DFT results

r2SCAN+rVV10 run on a shorted capacitor of wurtzite AlN (0001) between Ni-ended NiSi2(001) electrodes, 8 cation planes thick, fluorite-type NiSi2 strained to fit the film, abrupt single-domain model, polarized from bottom to top, with one N vacancy in the outermost layer at the bottom interface, one per 75 Å², neutral cell, planes counted from the interface that the polarization points away from (remark: not checked against measurements; an electrode reconstructed) finished: out-of-plane polar cation-anion offset in cation plane 1 = 0.52 Å, out-of-plane polar cation-anion offset in cation plane 2 = 0.58 Å, out-of-plane polar cation-anion offset in cation plane 3 = 0.58 Å, out-of-plane polar cation-anion offset in cation plane 4 = 0.58 Å, out-of-plane polar cation-anion offset in cation plane 5 = 0.58 Å, out-of-plane polar cation-anion offset in cation plane 6 = 0.58 Å
DFT-PBEsol run on a Ru vacancy in a stack of amorphous Al2O3 between Ru(0001) electrodes, 4.2 Å inside the electrode from interface 1, at a site bonded to 12 Ru, 10.5×10¹³ per cm² (remark: one site in one model; not checked against measurements) finished: formation energy at the electrode's Fermi level (against hcp Ru) = 3.05 eV
DFT (r2SCAN) run on additional H atom in a-W36Si14N50, single cell, highest saddle of the easiest percolating path, neighbours W 1.68, N 1.89, N 2.15 Å, no ZPE (remark: not checked against measurements; a site's energy may be too low, if the glass itself settled; for H in metallic glasses such barriers are mostly above the measured ones; a learned potential made the glass) finished: activation energy of diffusion = 1.98 eV
ωB97M-V//ωB97X-D3(BJ) run on reactant complex (RC) for the ligand-exchange reaction In(CH3)F2 + Al(CH3)3 → In(CH3)2F + Al(CH3)2F in the gas phase, singlet spin state (remark: not checked against measurements) finished: enthalpy at 298 K relative to the separated reactants = -29.3 kJ/mol
LAK on r2SCAN geometries run on amorphous InGaO_x (In/Ga = 1/1), O atom (bonded to 3 Ga; 3.46 Å from the defect) at an O vacancy holding one H (charge -1; as H on metal; the missing O was bonded to 1 In and 2 Ga; nearest metals Ga at 2.0 Å, Ga at 2.2 Å, In at 2.3 Å, In at 2.8 Å and In at 3.5 Å) (remark: such values missed their lab check; a learned potential made the glass; metals trap two of the electrons, and in HSE06 such forms are almost never as stable as charge +1; includes a lasting rearrangement of the glass) finished: quadrupole coupling C_Q of ¹⁷O = 4.02 MHz
hybrid DFT (HSE06) run on V_In close to the interface of Al2O3 and In-terminated InP(001), site 0.2 Å inside InP from interface 1, where the upper (001) face of InP, terminated by cations, meets Al2O3, with 3 O and 2 P nearest neighbours (remark: one site in one model; a metastable level; not converged with the cell's size; a charge may be bound only by the small cell; this method missed its lab check) finished: vertical level above valence band of InP (charge -2 to -3) = 1.40 eV, relaxation energy after the vertical transition (charge -2 to -3) = 0.32 eV, vertical level above valence band of InP (charge -3 to -2) = 0.82 eV, relaxation energy after the vertical transition (charge -3 to -2) = 0.26 eV, mass-weighted displacement ΔQ between the charge states (-2/-3) = 4.0 amu^½ Å
r2SCAN+rVV10 with HSE06 band edges run on 3R-MoS2 (space group No. 160), vanadium at the Mo position (remark: this method missed its lab check) finished: highest stable charge = 0.00 e, lowest stable charge = -1 e
LAK with a full core hole on r2SCAN geometries run on amorphous In-Ga-Zn oxide (In:Ga:Zn = 1:1:4), O atom (neighbours Zn at 1.94 Å (which has 4 O), Zn at 1.98 Å (4 O), Zn at 2.01 Å (4 O), Zn at 2.17 Å (5 O); 2.06 Å from the defect) at an O vacancy (charge +2; the missing O was bonded to 4 Zn; nearest metals Zn at 1.9 Å, Zn at 2.0 Å, Zn at 2.2 Å, Zn at 2.5 Å and Zn at 3.4 Å) (remark: such values missed their lab check; a learned potential made the glass; includes a lasting rearrangement of the glass) finished: shift of the onset of the O K-edge absorption (relative to the same atom without the defect) = -0.86 eV, shift of the centroid of the O K-edge absorption (relative to the same atom without the defect) = 0.18 eV